DFT results

PBEsol ΔSCF on r2SCAN+rVV10 geometries predicts that a C atom (bonded to H and 2 C, and to 3 Rh of the surface) of intact adsorbed MgCp2 on adsorbate-free Rh (111) facet (areal coverage of 1.01 per square nanometer) (remark: not checked against measurements; partly dissociated, with a bond stretched by over 18%; at best metastable, as a reacted form is lower) has a core-level C 1s binding-energy shift (relative to C bonded to H, 2 C and Mg in gaseous MgCp2, after adding the adsorbate-free surface's work function) of -0.22 eV.

PBEsol ΔSCF on r2SCAN+rVV10 geometries predicts that a C atom (bonded to 3 H and Ga; one of 3 alike) of intact adsorbed GaMe3 on α-cristobalite SiO2(101) surface with 2.4 OSi(CH3)3 and 2.4 OH groups per nm² (areal coverage of 0.61 per square nanometer) (remark: not checked against measurements; one of several forms of this termination) has a chemical shift ΔEb of the C 1s core level relative to C with 3 H and one Ga as bonded neighbours in an isolated Ga(CH3)3 molecule of -1.54 eV.

HSE06 ΔSCF on r2SCAN+rVV10 geometries predicts that a C atom (bonded to 3 H and C) of intact adsorbed EtSH on clean α-Al2O3(0001) (areal coverage of 0.73 per square nanometer) (remark: not checked against measurements) has a C 1s BE shift referenced to C with 3 H and one C as bonded neighbours in ethanethiol vapour of -0.34 eV.

RPBE ΔSCF on r2SCAN+rVV10 geometries gives a C atom (bonded to 3 C and Ru) of intact adsorbed Ru(EtCp)2 on clean RuAl(110) surface (areal coverage of 1.00 per square nanometer) (remark: not checked against measurements; partly dissociated, with a bond stretched by over 18%; at best metastable, as a reacted form is lower) a core-level C 1s binding-energy shift (relative to C bonded to 3 C and Ru in gaseous Ru(EtCp)2, after adding the adsorbate-free surface's work function) of -0.69 eV.

r2SCAN ΔSCF on r2SCAN+rVV10 geometries predicts that a C atom (bonded to 2 C and F) of intact adsorbed hexafluorobutadiene on hydroxylated monoclinic HfO2(-111), with 2.3 terminal OH and 2.3 bridging OH per nm² (coverage 0.76 per nm²) (remark: not checked against measurements; a bond of the surface opens) has a core-level C 1s binding-energy shift (relative to C bonded to 2 C and F in gaseous C4F6) of -1.92 eV, an initial-state part of the C 1s shift (relative to C bonded to 2 C and F in gaseous C4F6) of -0.60 eV and a final-state (screening) part of the C 1s shift (relative to C bonded to 2 C and F in gaseous C4F6) of -1.32 eV.

r2SCAN ΔSCF on r2SCAN+rVV10 geometries predicts that a C atom (bonded to H and 2 C; one of 3 alike) of intact adsorbed pyridine on clean Si(100)-p(2×2) with buckled dimers (areal coverage of 0.85 per square nanometer) (remark: not checked against measurements; less sure, as electrons probably drifted into a level that the hole pulls down) has a core-level C 1s binding-energy shift (relative to C bonded to H and 2 C in gaseous pyridine, 1.39 and 1.39 Å from its heavy neighbours) of -0.20 eV and a final-state (screening) part of the C 1s shift (relative to C bonded to H and 2 C in gaseous pyridine, 1.39 and 1.39 Å from its heavy neighbours) of -2.14 eV.

r2SCAN ΔSCF on HSE06 geometries gives a C atom (bonded to 1 H at 1.08 Å and 3 Si at 1.86 to 1.87 Å; bonded to the added H; 3.9 Å into the 4H-SiC from the interface) at a Si vacancy with added 4 H (charge 0; 1.9 Å into the 4H-SiC from the interface) in a stack of nitrided SiO2 on the (11-20) face of 4H-SiC (remark: atoms' shifts narrowly missed their lab check; one small model of the interface) a C 1s core-level shift relative to the mean binding energy inside defect-free 4H-SiC of -0.02 eV.

PBEsol ΔSCF on r2SCAN+rVV10 geometries gives a C atom (in C4HF5; bonded to F and 2 C, and to N of the surface) of reacted hexafluorobutadiene (split into C4HF5 (with H from the slab, on N) and F (with no bond to the surface)) on AlN(0001) with NH2 (θ = 3/4) and NH3 (θ = 1/4) coadsorbed on separate top-layer Al atoms (areal coverage of 1.00 per square nanometer) (remark: not checked against measurements; the slab has an unscreened polarization field; other products may be lower) a core-level C 1s binding-energy shift (relative to C bonded to 2 C and F in gaseous C4F6) of -1.90 eV.

r2SCAN ΔSCF on r2SCAN+rVV10 geometries predicts that a C atom (in C7H20NSi, which has no bond to the surface; bonded to 3 H and Si; C-Si 1.87 Å) of reacted SiMe3(NEt2) (turned into C7H20NSi (with H from the slab, with no bond to the surface)) on Ru(0001) with one fcc-bound H atom per top-layer Ru atom (areal coverage of 0.99 per square nanometer) (remark: not checked against measurements; other products may be lower; a charge-transfer final state, so the main line may lie higher) has a core-level C 1s binding-energy shift (relative to C bonded to 3 H and Si in gaseous SiMe3(NEt2), after adding the adsorbate-free surface's work function) of 1.77 eV and a final-state (screening) part of the C 1s shift (relative to C bonded to 3 H and Si in gaseous SiMe3(NEt2), after adding the adsorbate-free surface's work function) of -1.26 eV.

RPBE ΔSCF on r2SCAN+rVV10 geometries gives a C atom (bonded to 2 H, O and C) of intact adsorbed EtOH on bare NiSi(010), in the setting Pnma, whose b is the shortest axis (coverage 0.89 per nm²) (remark: not checked against measurements; the thin slab distorts; the surface is metastable, as it has a lower form) a core-level C 1s binding-energy shift (relative to C bonded to 2 H, O and C in gaseous EtOH, after adding the adsorbate-free surface's work function) of -0.74 eV.

r2SCAN ΔSCF on r2SCAN+rVV10 geometries predicts that a C atom (in C6H18HfN3; bonded to 3 H and N; one of 6 alike) of the adsorbed product of the step Hf(NMe2)4 → Hf(NMe2)3* + NMe2* on bare monoclinic ZrO2(-111) (coverage 0.75 per nm²) (remark: not checked against measurements; the product may have lower forms) has a C 1s binding energy shift relative to C bonded to 3 H and one N in gas-phase TDMAH of -0.20 eV, an initial-state component of the C 1s XPS chemical shift with respect to C bonded to 3 H and N in gaseous tetrakis(dimethylamido)hafnium of 0.71 eV and a final-state relaxation part of the C 1s chemical shift relative to C bonded to 3 H and one N in an isolated Hf(NMe2)4 molecule of -0.91 eV.

HSE06 ΔSCF on r2SCAN geometries gives N at an interstitial site (N_i) in 4H-SiC (4H polytype, charge -1, atom: C with 1 N at 1.43 Å and 3 Si at 1.84 Å, 1.4 Å from the defect) (remark: such values missed their lab check) a carbon 1s core-electron binding energy minus its value at the same site in the defect-free lattice of -0.31 eV and a C 1s core-level binding energy shift relative to the average over C sites in the perfect crystal of -0.28 eV.

r2SCAN ΔSCF on r2SCAN+rVV10 geometries predicts that a C atom (in C9H17N2Zr; bonded to H, 2 C and Zr; one of 5 alike) of the adsorbed product of the step N-H* + ZrCp(NMe2)3 → N-Zr(C5H5)(NMe2)2* + HNMe2 on β-Si3N4(0001) surface with 6.0 NH2 and 6.0 NH groups per nm² (areal coverage of 0.67 per square nanometer) (remark: not checked against measurements; the product may have lower forms) has a core-level C 1s binding-energy shift (relative to C bonded to H, 2 C and Zr in gaseous ZrCp(NMe2)3) of -0.88 eV, an initial-state part of the C 1s shift (relative to C bonded to H, 2 C and Zr in gaseous ZrCp(NMe2)3) of -0.14 eV and a final-state (screening) part of the C 1s shift (relative to C bonded to H, 2 C and Zr in gaseous ZrCp(NMe2)3) of -0.74 eV.

PBEsol ΔSCF on r2SCAN+rVV10 geometries predicts that a C atom (bonded to H and 2 C, and to 2 Mo of the surface) of intact adsorbed (benzene)(1,3-cyclohexadiene)ruthenium on Mo(110), with half a layer of O in threefold hollows (2×1) (coverage 0.89 per nm²) (remark: not checked against measurements; partly dissociated, with a bond stretched by over 18%; at best metastable, as a reacted form is lower) has a core-level C 1s binding-energy shift (relative to C bonded to H, 2 C and Ru in gaseous Ru(C6H6)(chd), 1.42, 1.42 and 2.21 Å from its heavy neighbours, after adding the adsorbate-free surface's work function) of -1.07 eV.

HSE06 ΔSCF on r2SCAN+rVV10 geometries predicts that a C atom (bonded to 3 H and Si; one of 2 alike) of intact adsorbed SiMe2(NMe2)2 on bare amorphous InGaZnO4 (coverage 0.86 per nm²) (remark: not checked against measurements; one small patch, and a learned potential made the glass) has a C 1s binding energy shift relative to C bonded to 3 H and one Si in gas-phase SiMe2(NMe2)2 of 1.24 eV.

PBEsol ΔSCF on r2SCAN+rVV10 geometries predicts that a C atom (in C2H6Si; bonded to 3 H and Si; one of 2 alike) of the adsorbed product of the step SiMe3* → SiMe2* + Me* (earlier: SiMe3(NMe2) dissociates at its bond to NMe2) on adsorbate-free Al (111) facet (areal coverage of 0.91 per square nanometer) (remark: not checked against measurements; the product may have lower forms) has a C 1s core-level shift vs. C bound to 3 H and Si in gas-phase DMATMS after adding the work function of the adsorbate-free surface of -1.74 eV.

r2SCAN ΔSCF on r2SCAN+rVV10 geometries gives a C atom (in C4H9S; bonded to 2 H, C and S) of reacted BuSH (split into C4H9S (on W) and H (on W)) on bare W(110) (coverage 0.88 per nm²) (remark: not checked against measurements; other products may be lower) a core-level C 1s binding-energy shift (relative to C bonded to 2 H, C and S in gaseous BuSH, after adding the adsorbate-free surface's work function) of -1.44 eV, an initial-state part of the C 1s shift (relative to C bonded to 2 H, C and S in gaseous BuSH, after adding the adsorbate-free surface's work function) of 1.49 eV and a final-state (screening) part of the C 1s shift (relative to C bonded to 2 H, C and S in gaseous BuSH, after adding the adsorbate-free surface's work function) of -2.93 eV.

r2SCAN ΔSCF on r2SCAN+rVV10 geometries predicts that a C atom (in C2H6Al; bonded to 3 H and Al, and to Si of the surface) of reacted AlMe3 (split into C2H6Al (on Ge and Si) and CH3 (on Si)) on Si0.5Ge0.5(100)-p(2×2) (clean, asymmetric-dimer model) (areal coverage of 0.82 per square nanometer) (remark: not checked against measurements; one random arrangement of the alloy; other products may be lower) has a C 1s XPS chemical shift vs. gas-phase Al(CH3)3 (its C bonded to 3 H and Al) of 0.54 eV, an initial-state contribution to the C 1s core-level shift relative to C bonded to 3 H and Al in gas-phase AlMe3 of 2.92 eV and a final-state (screening) part of the C 1s shift (relative to C bonded to 3 H and Al in gaseous AlMe3) of -2.38 eV.

RPBE ΔSCF on r2SCAN+rVV10 geometries gives a C atom (in CH3; bonded to 3 H, and to 3 Co of the surface) of the adsorbed product of the step SiMe3* → SiMe2* + Me* (earlier: SiMe3(NMe2) dissociates at its bond to NMe2) on adsorbate-free Co (0001) facet (areal coverage of 1.19 per square nanometer) (remark: not checked against measurements; the product may have lower forms) a C 1s core-level shift vs. C bound to 3 H and Si in gas-phase DMATMS after adding the work function of the adsorbate-free surface of -0.92 eV.

PBEsol ΔSCF on r2SCAN+rVV10 geometries predicts that a C atom (bonded to 3 H and S) of intact adsorbed MeSH on clean C54-TiSi2(001) (areal coverage of 0.64 per square nanometer) (remark: not checked against measurements; the thin slab distorts; the surface is metastable, as it has a lower form) has a core-level C 1s binding-energy shift (relative to C bonded to 3 H and S in gaseous MeSH, after adding the adsorbate-free surface's work function) of -2.18 eV.

HSE06 ΔSCF on r2SCAN+rVV10 geometries gives a C atom (bonded to 3 H and C; one of 2 alike) of intact adsorbed acetylacetone (enol) on clean GaAs(110) surface (areal coverage of 0.74 per square nanometer) (remark: not checked against measurements) a ΔBE(C 1s) vs. C bonded to 3 H and C in Hacac(g) (heavy neighbor at 1.49 Å) of -0.75 eV.

r2SCAN ΔSCF on r2SCAN+rVV10 geometries gives a C atom (in C2H6GaO; bonded to 2 H, C and Ga) of the adsorbed product of the step O-GaEt2* + H2O → O-GaEt(OH)* + C2H6 (earlier: GaEt3 binds at O-H and loses Et as C2H6) on hydroxylated wurtzite ZnO(0001) (5.6 bridging OH/nm²) (areal coverage of 0.92 per square nanometer) (remark: not checked against measurements; the slab has an unscreened polarization field; the product may have lower forms) a core-level C 1s binding-energy shift (relative to C bonded to 2 H, C and Ga in gaseous GaEt3) of -1.92 eV, an initial-state part of the C 1s shift (relative to C bonded to 2 H, C and Ga in gaseous GaEt3) of -1.01 eV and a final-state (screening) part of the C 1s shift (relative to C bonded to 2 H, C and Ga in gaseous GaEt3) of -0.91 eV.